| crystal | symmetry | case | method | result |
|---|---|---|---|---|
| Ag5Hg4P8Cl5 | C2/m, monoclinic | - | r²SCAN+rVV10 | net spin moment 0.0 Bohr magnetons per atom |
| Cu2Al2Te3S | C2 | - | r2SCAN | E_f -0.5 eV/atom |
| Bi2FeO6 | P42/mnm, tetragonal | - | r²SCAN+DMFT at 600 K | relative change in ρ at one-tenth of the assumed scattering rate 45 %; electronic contribution to the thermal conductivity of the paramagnetic phase at 600 K (DMFT) 5.7 W/m-K; DMFT power factor in the paramagnetic state at 600 K 0.1 μW/(cm K²) |
| Be2SnSiP4 | I-4 | - | r2SCAN | E_f -0.4 eV/atom |
| Ti4ON3 | Pm-3m, cubic | - | r2SCAN | average volume per atom 10 Å^3/atom |
| Ba2S3 | C2/c, monoclinic | - | r2SCAN | E_f -1.9 eV/atom |
| Y4Pt3Si | Pmm2, orthorhombic | - | r2SCAN | crystallographic density Dx 9.02 g cm⁻³; energy relative to the most stable decomposition products 18 meV/atom; E_coh 6.00 eV/atom; total DOS at the Fermi energy 0.62 per eV per atom |
| Lu2O2(O2) | C2/m, monoclinic | (11-1) slab | r2SCAN | VBM depth below vacuum 5.4 eV |
| hexagonal manganese antimonide | - | - | r²SCAN+DMFT at 600 K with a fixed double counting | relative change in ρ at one-tenth of the assumed scattering rate 2 %; DMFT power factor in the paramagnetic state at 600 K 0.2 μW/(cm K²); electronic thermal conductivity at 600 K from DMFT 7.6 W/m-K |
| Ca2ZrO4 | Pbam, orthorhombic | - | r2SCAN | average volume per atom 13 Å^3/atom |
| Sc4HgS2(023) surface | Cmcm, orthorhombic | - | r2SCAN | WF 3.2 eV |
| GaTiTaO6 | Pna21 | (013) surface | r2SCAN | surface energy σ 1.3 J/m2 |